{"formula": "Rb2BrI", "sg": "P4/mmm", "case": "(110) surface, 14.2 Å film", "xc": "HSE06@PBE", "IP [eV]": 6.45}
{"formula": "NaCl", "case": "(001) surface, 8.4 Å film", "xc": "SCAN", "IP [eV]": 7.06, "experimental value": "NaCl (Fm-3m): ionisation energy = 8.54 eV (photoelectric threshold)"}
{"formula": "BeCl2", "sg": "P-3m1", "case": "sheet, 4 layers", "xc": "PBEsol+D3(BJ)", "IP [eV]": 7.49}
{"formula": "CuI", "sg": "P3m1", "case": "two-dimensional crystal, 2 layers", "xc": "DFT (r2SCAN)", "IP [eV]": 4.93, "experimental value": "CuI (F-43m): ionisation energy = 6 eV (photoemission threshold)"}
{"formula": "Cs2SnI6 double perovskite", "case": "(111) surface, 13.3 Å film", "xc": "PBE+D3", "IP [eV]": 5.62, "experimental value": "Cs2SnI6 (Fm-3m): ionisation energy = 5.92 eV (approximate value, X-ray photoelectron spectroscopy)"}
{"formula": "Sb2SeTe2", "case": "sheet", "xc": "hybrid DFT (HSE06)", "remark": "doubtful", "IP [eV]": 5.80}
{"formula": "GaAlN2", "sg": "Cm", "case": "(010) surface, 4.8 Å film", "xc": "DFT (PBE)", "IP [eV]": 5.46}
{"formula": "CuPt-type InAlP2", "case": "(11-20) surface, 8.1 Å film", "xc": "optB88-vdW", "IP [eV]": 5.74}
{"formula": "2H-SiC", "sg": "P63mc", "case": "(10-10) surface, 13.3 Å film, hydrogen-capped", "xc": "PBE+D4", "IP [eV]": 4.95}
{"formula": "Cd2ZnS3", "sg": "C2", "case": "(100) surface, 18.0 Å film", "xc": "r2SCAN+D4", "IP [eV]": 6.28}
{"formula": "Ga2NAs", "sg": "P3m1", "case": "(11-20) surface, 5.4 Å film", "xc": "DFT (r2SCAN)", "IP [eV]": 5.28}
{"formula": "3R-MoSSe", "sg": "R3m", "case": "two-dimensional crystal, 3 layers", "xc": "HSE06@PBE", "remark": "doubtful", "IP [eV]": 3.85}
{"formula": "CuPt-type InGaAs2", "case": "(11-20) surface, 6.2 Å film", "xc": "r2SCAN+D4", "IP [eV]": 5.20}
{"formula": "GeCr2SiSe6", "sg": "R3", "case": "two-dimensional crystal, 2 layers", "xc": "DFT (LDA)", "IP [eV]": 5.71}
{"formula": "Mg3P2", "sg": "Pn-3m", "case": "(111) surface, 13.8 Å film", "xc": "DFT (r2SCAN)", "IP [eV]": 4.28}
{"formula": "GaAl2PAs2", "sg": "P3m1", "case": "(11-20) surface, 4.0 Å film", "xc": "r2SCAN+D3(BJ)", "IP [eV]": 5.87}
{"formula": "BiSbSeTe2", "case": "sheet", "xc": "DFT (r2SCAN)", "remark": "doubtful", "IP [eV]": 5.08}
{"formula": "wurtzite MgO", "case": "(10-10) surface, 14.3 Å film", "xc": "r2SCAN+D3(BJ)", "IP [eV]": 5.67, "experimental value": "MgO (Fm-3m): ionisation energy = 9.1 eV (UPS)"}
{"formula": "NaBiS2", "sg": "R-3m", "case": "(11-20) surface, 4.0 Å film", "xc": "DFT (LDA)", "IP [eV]": 4.86}
{"formula": "GaBO2S", "sg": "Ima2", "case": "(010) surface, 13.5 Å film", "xc": "DFT (PBEsol)", "IP [eV]": 6.26}
{"formula": "Bi4Te3Se3", "case": "neutral tellurium-on-selenium antisite (3-fold site) in a sheet, 20-atom cell", "xc": "hybrid DFT (HSE06)", "remark": "doubtful", "IP [eV]": 6.03}
{"formula": "CdHgTe2", "sg": "P3m1", "case": "(11-20) surface, 9.2 Å film", "xc": "DFT (PBE)", "IP [eV]": 5.14}
{"formula": "PAsO4", "sg": "Pnma", "case": "two-dimensional crystal, 2 layers", "xc": "PBE+D3(BJ)", "IP [eV]": 8.69}
{"formula": "PbZnS2", "sg": "Cm", "case": "(010) surface, 3.8 Å film", "xc": "RPBE", "remark": "doubtful: the cells may differ in a second way, such as a distortion that only some of them made, so their differences needn't come from the stated change", "IP [eV]": 5.40}
{"formula": "2H-SnS2", "sg": "P-3m1", "case": "sheet, 5 layers", "xc": "PBE+D3(BJ)", "IP [eV]": 6.58, "experimental value": "SnS2 (P-3m1): ionisation energy = 6.54 eV"}
{"formula": "CsCl-type CsH", "case": "(110) surface, 10.9 Å film", "xc": "DFT (PBEsol)", "IP [eV]": 2.86}
{"formula": "fluorite CdF2", "sg": "Fm-3m", "case": "(111) surface, 12.5 Å film", "xc": "revTPSS", "IP [eV]": 8.20, "experimental value": "CdF2 (Fm-3m): ionisation energy = 11.7 eV (photoemission threshold, UPS)"}
{"formula": "MoSTe", "sg": "R3m", "case": "two-dimensional crystal, 1 layer", "xc": "WC", "remark": "doubtful", "IP [eV]": 5.93}
{"formula": "B4N3P", "sg": "P3m1", "case": "(11-20) surface, 5.4 Å film", "xc": "DFT (PBEsol)", "IP [eV]": 5.18}
{"formula": "Al2GaAs3", "sg": "Imm2", "case": "(010) surface, 12.2 Å film", "xc": "DFT (r2SCAN)", "IP [eV]": 5.42}
{"formula": "stishovite (SiO2)", "sg": "P42/mnm", "case": "(110) surface, 11.9 Å film", "xc": "r2SCAN+D4", "IP [eV]": 8.34, "experimental value": "SiO2 (amorphous): ionisation energy = 9.4 eV"}
{"formula": "BiInSe3", "sg": "C2/m", "case": "two-dimensional crystal, 2 layers", "xc": "DFT (LDA)", "IP [eV]": 5.70}